DFT results

We ran HSE06 on MnScInBr6 [P312, no. 149] and found that its highest Mn on-site moment magnitude within atom-centered spheres is 4.55 μB.

We ran r²SCAN on LaAg4Al2 [I4/mmm, no. 139] and found that its bare conduction-electron plasma energy E_p is 4.68 eV, its minimum Drude plasma frequency over polarization directions is 4.55 eV, its energy of the lowest plasmon mode is 11.33 eV, its quasi-static Q_LSPR (−ε_1/ε_2) at 633 nm is 0.07, its α_s (opaque sample) is 39 % and its visible light transmittance of a 10 nm film is 20 %.